Computed values

| Crystal | Case | Theory | Remark | Result |
|---|---|---|---|---|
| H abstraction from adsorbed 1,3-CHD by the Ir(100) surface to form cyclo[CH2CHCHCHCHCH]* and H* | chd: 1,3-cyclohexadiene | harmonic transition-state theory on RPBE//rev-vdW-DF2 | - | 200 °C forward rate constant, log10(k/s⁻¹) 11.3; 300 °C forward rate constant, log10(k/s⁻¹) 11.6; 400 °C forward rate constant, log10(k/s⁻¹) 11.8; 300 °C reverse rate constant per site at unit coverages, log10(k/s⁻¹) 4.1; log10 of the reaction probability per incident gas molecule at 300 °C 0.0 |
| elementary step NH2* + * → NH* + H* on Rh(100) | - | harmonic transition-state theory on r²SCAN+rVV10//rev-vdW-DF2 | the same calculation in rev-vdW-DF2 missed its lab check on barriers | 200 °C forward rate constant, log10(k/s⁻¹) 3.1; 300 °C forward rate constant, log10(k/s⁻¹) 4.9; 400 °C forward rate constant, log10(k/s⁻¹) 6.1; 300 °C reverse rate constant per site at unit coverages, log10(k/s⁻¹) 1.1 |
| MoO2Cl2* dissociation to MoOCl2* + O* on the (110) face of Si-terminated Mo3Si carrying 7.4 CH3 per nm² | 1.35 nm² cell | harmonic transition-state theory on optB88-vdW//rev-vdW-DF2 | the same calculation in rev-vdW-DF2 missed its lab check on clean surfaces' barriers; the surface itself rearranges; the layer rearranges into a higher form than its reference, and a lower one may exist; the layer has a lower arrangement that the search missed; the barrier may be far too high, as the path may not begin at the reactant's lowest pose; the barrier may be far too high, as the top wasn't joined to the reactant; no saddle, as the path falls straight to the products; may be too fast, as any rise to the separated fragments isn't counted | 200 °C forward rate constant, log10(k/s⁻¹) 3.9; 300 °C forward rate constant, log10(k/s⁻¹) 5.4; 400 °C forward rate constant, log10(k/s⁻¹) 6.4 |
| reaction Hf(NH3)CpCl* → Hf(NH3)(Cp)* + Cl* on Hf/N-terminated HfN(100) | - | harmonic transition-state theory on optB88-vdW//rev-vdW-DF2 | the same calculation in rev-vdW-DF2 missed its lab check on barriers | 200 °C forward rate constant, log10(k/s⁻¹) 7.8; 300 °C forward rate constant, log10(k/s⁻¹) 8.7; 400 °C forward rate constant, log10(k/s⁻¹) 9.3 |
| the reaction Al(CH3)3* → Al(CH3)2* + CH3* on Mo(321) precovered with 3.0 (CH3)3CN per nm² | 1.67 nm² cell | harmonic transition-state theory on RPBE//rev-vdW-DF2 | it may split as it lands; the layer has a lower arrangement that the search missed; the layer rearranges into a higher form than its reference, and a lower one may exist; the search may have missed a lower arrangement of the layer; may be too fast, as any rise to the separated fragments isn't counted; the reactant is unbound in this method, so this means little | 200 °C forward rate constant, log10(k/s⁻¹) 3.2; 300 °C forward rate constant, log10(k/s⁻¹) 4.9; 400 °C forward rate constant, log10(k/s⁻¹) 6.1 |
| Al(CH3)2ClF* → Al(CH3)ClF* + CH3* step on Al-terminated D0₂₃ ZrAl3(110) | - | harmonic transition-state theory on rev-vdW-DF2 | this method missed its lab check on barriers | 200 °C forward rate constant, log10(k/s⁻¹) 2.2; 300 °C forward rate constant, log10(k/s⁻¹) 3.8; 400 °C forward rate constant, log10(k/s⁻¹) 5.0; 300 °C reverse rate constant per site at unit coverages, log10(k/s⁻¹) 1.9 |
| reaction Pt(CH3)2(cod)* + O* → Pt(cyclo[CH2CH2CHCHCH2CHCHCH])(CH3)2* + OH* on Pt(111) | cod: 1,5-cyclooctadiene | harmonic transition-state theory on optB88-vdW//rev-vdW-DF2 | the same calculation in rev-vdW-DF2 missed its lab check on barriers | base-10 logarithm of the per-site forward rate constant in s⁻¹ at 200 °C and unit coverages 4.0; base-10 logarithm of the per-site forward rate constant in s⁻¹ at 300 °C and unit coverages 5.7; base-10 logarithm of the per-site forward rate constant in s⁻¹ at 400 °C and unit coverages 6.9 |
| reaction Si2H6* → SiH3SiH2* + H* on Si-terminated PtSi(011) (axes b < a < c) precovered with 3.8 CH3 per nm² | 1.58 nm² cell | harmonic transition-state theory on r²SCAN+rVV10//rev-vdW-DF2 | the same calculation in rev-vdW-DF2 missed its lab check on clean surfaces' barriers | 200 °C forward rate constant, log10(k/s⁻¹) 10.0; 300 °C forward rate constant, log10(k/s⁻¹) 10.3; 400 °C forward rate constant, log10(k/s⁻¹) 10.5; 300 °C reverse rate constant per site at unit coverages, log10(k/s⁻¹) -2.4 |
| SiH3F(ads) → SiH2F(ads) + H(ads) on HfSi(210) (Si termination, b < c < a setting) | - | harmonic transition-state theory on rev-vdW-DF2 | this method missed its lab check on barriers | 200 °C forward rate constant, log10(k/s⁻¹) 10.9; 300 °C forward rate constant, log10(k/s⁻¹) 11.4; 400 °C forward rate constant, log10(k/s⁻¹) 11.7; 300 °C reverse rate constant per site at unit coverages, log10(k/s⁻¹) 12.3; log10 of the reaction probability per incident gas molecule at 300 °C 0.0 |
| dissociation of adsorbed Al(CH2CHCH2)Cl2 into Al(CH2CHCH2)Cl* and Cl* on Al-terminated NiAl(100) | - | harmonic transition-state theory on RPBE//rev-vdW-DF2 | - | 200 °C forward rate constant, log10(k/s⁻¹) 11.9; 300 °C forward rate constant, log10(k/s⁻¹) 12.0; 400 °C forward rate constant, log10(k/s⁻¹) 12.1; 300 °C reverse rate constant per site at unit coverages, log10(k/s⁻¹) 8.7; log10 of the reaction probability per incident gas molecule at 300 °C 0.0 |
| reaction Co(Me-amd)2* → Co(CH3NC(CH2)NCH3)(Me-amd)* + H* on Si-terminated CoSi2(111) precovered with 2.7 N(CH3)2 per nm² | 1.49 nm² cell, Me-amd: N,N'-dimethylacetamidinate | harmonic transition-state theory on optB88-vdW//rev-vdW-DF2 | the same calculation in rev-vdW-DF2 missed its lab check on clean surfaces' barriers; an adsorbed state may be short-lived; may be too fast, as any rise to the separated fragments isn't counted | 200 °C forward rate constant, log10(k/s⁻¹) 5.7; 300 °C forward rate constant, log10(k/s⁻¹) 6.9; 400 °C forward rate constant, log10(k/s⁻¹) 7.8 |
| the reaction chd* → cyclo[CH2CHCHCHCHCH]* + H* on Ru(0001) precovered with 5.9 Cl per nm² | 1.02 nm² cell, chd: 1,3-cyclohexadiene | harmonic transition-state theory on r²SCAN+rVV10//rev-vdW-DF2 | the same calculation in rev-vdW-DF2 missed its lab check on clean surfaces' barriers | 200 °C forward rate constant, log10(k/s⁻¹) 12.0; 300 °C forward rate constant, log10(k/s⁻¹) 12.2; 400 °C forward rate constant, log10(k/s⁻¹) 12.4; 300 °C reverse rate constant per site at unit coverages, log10(k/s⁻¹) 7.9 |
| elementary step CH2CC* → CHCC* + H* on the Al/Cu-terminated θ-CuAl2(101) surface | - | harmonic transition-state theory on optB88-vdW//rev-vdW-DF2 | the same calculation in rev-vdW-DF2 missed its lab check on barriers; the surface itself rearranges; the barrier may be far too high, as the path may not begin at the reactant's lowest pose | 200 °C forward rate constant, log10(k/s⁻¹) -0.8; 300 °C forward rate constant, log10(k/s⁻¹) 1.7; 400 °C forward rate constant, log10(k/s⁻¹) 3.5; 300 °C reverse rate constant per site at unit coverages, log10(k/s⁻¹) 3.6 |
| MoOCl4* + SiI3* → MoOCl3* + SiClI3* on Mo/Si-terminated t-MoSi2(110) | - | harmonic transition-state theory on r²SCAN+rVV10//rev-vdW-DF2 | the same calculation in rev-vdW-DF2 missed its lab check on barriers; close to its periodic image, so may depend on the cell's size | base-10 logarithm of the per-site forward rate constant in s⁻¹ at 200 °C and unit coverages 1.5; base-10 logarithm of the per-site forward rate constant in s⁻¹ at 300 °C and unit coverages 3.3; base-10 logarithm of the per-site forward rate constant in s⁻¹ at 400 °C and unit coverages 4.5; 300 °C reverse rate constant per site at unit coverages, log10(k/s⁻¹) 1.3 |
| the reaction Ru(EtCp)2* + H* → Ru(EtCp)* + EtCpH* on Al/Ru-terminated RuAl(110) | EtCpH: 1-ethylcyclopentadiene | harmonic transition-state theory on rev-vdW-DF2 | this method missed its lab check on barriers; the path may rise further; only an estimate, as no saddle converged | base-10 logarithm of the per-site forward rate constant in s⁻¹ at 200 °C and unit coverages -7.1; base-10 logarithm of the per-site forward rate constant in s⁻¹ at 300 °C and unit coverages -3.5; base-10 logarithm of the per-site forward rate constant in s⁻¹ at 400 °C and unit coverages -1.0; 300 °C reverse rate constant per site at unit coverages, log10(k/s⁻¹) -15.1 |
| the reaction NiCl2* → NiCl* + Cl* on Si-terminated NiSi2(111) precovered with 7.8 H per nm² | 1.15 nm² cell | harmonic transition-state theory on rev-vdW-DF2 | this method missed its lab check on clean surfaces' barriers; the layer rearranges into a higher form than its reference, and a lower one may exist; it may split as it lands | 200 °C forward rate constant, log10(k/s⁻¹) 8.0; 300 °C forward rate constant, log10(k/s⁻¹) 8.8; 400 °C forward rate constant, log10(k/s⁻¹) 9.3 |
| the reaction Ta(NH2)I5* → Ta(NH)I5* + H* on N-terminated ε-TaN(10-11) | - | harmonic transition-state theory on RPBE//rev-vdW-DF2 | only an estimate, as no saddle converged | 200 °C forward rate constant, log10(k/s⁻¹) 9.5; 300 °C forward rate constant, log10(k/s⁻¹) 10.0; 400 °C forward rate constant, log10(k/s⁻¹) 10.4 |
| reaction Ti(CH3)2Cp2* + H* → Ti(CH3)Cp2* + CH4* on Si-terminated C54-TiSi2(111) precovered with 13.2 H per nm² | 1.82 nm² cell | harmonic transition-state theory on optB88-vdW//rev-vdW-DF2 | the same calculation in rev-vdW-DF2 missed its lab check on clean surfaces' barriers; the surface itself rearranges; the layer rearranges into a lower form than its reference; the layer has a lower arrangement that the search missed; the search may have missed a lower arrangement of the layer; may include a further rebuilding of the surface; only an estimate, as no saddle converged; may be too fast, as any rise to the separated fragments isn't counted | base-10 logarithm of the per-site forward rate constant in s⁻¹ at 200 °C and unit coverages 0.4; base-10 logarithm of the per-site forward rate constant in s⁻¹ at 300 °C and unit coverages 2.6; base-10 logarithm of the per-site forward rate constant in s⁻¹ at 400 °C and unit coverages 4.1 |
| Ti(CH3)Cl3* dissociation to Ti(CH3)Cl2* + Cl* on the (110) face of Al-terminated Al3Ti carrying 3.6 CH3CH(CH2)CH3 per nm² | 1.4 nm² cell | harmonic transition-state theory on RPBE//rev-vdW-DF2 | the barrier may be too high, as the path starts above the reactants' lowest state; DFT didn't follow the whole path; may be too fast, as any rise to the separated fragments isn't counted; the reactant is unbound in this method, so this means little | 200 °C forward rate constant, log10(k/s⁻¹) -12.1; 300 °C forward rate constant, log10(k/s⁻¹) -8.0; 400 °C forward rate constant, log10(k/s⁻¹) -5.1 |
| SiHCl3(ad) → SiHCl2(ad) + Cl(ad) on Ni/Si-terminated NiSi(111) precovered with CO at 8.6 × 10¹⁴ cm⁻² | 1.16 nm² cell | harmonic transition-state theory on rev-vdW-DF2 | this method missed its lab check on clean surfaces' barriers; the surface itself rearranges; the barrier may be too high, as the path starts above the reactants' lowest state; the layer rearranges into a higher form than its reference, and a lower one may exist; further bonds break past the saddle | 200 °C forward rate constant, log10(k/s⁻¹) -12.1; 300 °C forward rate constant, log10(k/s⁻¹) -7.8; 400 °C forward rate constant, log10(k/s⁻¹) -4.8 |
| dissociation of adsorbed W(cyclo[CCHCHCHCH]) into W* and cyclo[CCHCHCHCH]* on W(110) | - | harmonic transition-state theory on r²SCAN+rVV10//rev-vdW-DF2 | the same calculation in rev-vdW-DF2 missed its lab check on barriers; an adsorbate's ring lies on the surface, and has nearly left its metal; no saddle, and the path may rise further | 200 °C forward rate constant, log10(k/s⁻¹) 7.8; 300 °C forward rate constant, log10(k/s⁻¹) 8.5; 400 °C forward rate constant, log10(k/s⁻¹) 9.1 |
| the reaction CH3CCHCCH2* → CH2CCHCCH2* + H* on Al/Cu-terminated η2-CuAl(001) (axes b < c < a) | - | harmonic transition-state theory on RPBE//rev-vdW-DF2 | - | 200 °C forward rate constant, log10(k/s⁻¹) -1.5; 300 °C forward rate constant, log10(k/s⁻¹) 0.9; 400 °C forward rate constant, log10(k/s⁻¹) 2.6; 300 °C reverse rate constant per site at unit coverages, log10(k/s⁻¹) 5.4 |
| reaction Ti(CH3)2Cp2* → Ti(cyclo[CCHCHCHCH])(CH3)2(Cp)* + H* on N/Ti-terminated TiN(100) | - | harmonic transition-state theory on optB88-vdW//rev-vdW-DF2 | the same calculation in rev-vdW-DF2 missed its lab check on barriers | 200 °C forward rate constant, log10(k/s⁻¹) 0.8; 300 °C forward rate constant, log10(k/s⁻¹) 2.7; 400 °C forward rate constant, log10(k/s⁻¹) 4.1; 300 °C reverse rate constant per site at unit coverages, log10(k/s⁻¹) 5.2; log10 of the reaction probability per incident gas molecule at 300 °C -5.7 |
| dissociation of adsorbed CH3CH2CH2 into CH3CH2CH* and H* on Al-terminated Ni2Al3(10-11) | - | harmonic transition-state theory on r²SCAN+rVV10//rev-vdW-DF2 | the same calculation in rev-vdW-DF2 missed its lab check on barriers | 200 °C forward rate constant, log10(k/s⁻¹) -1.6; 300 °C forward rate constant, log10(k/s⁻¹) 0.9; 400 °C forward rate constant, log10(k/s⁻¹) 2.7; 300 °C reverse rate constant per site at unit coverages, log10(k/s⁻¹) 0.6 |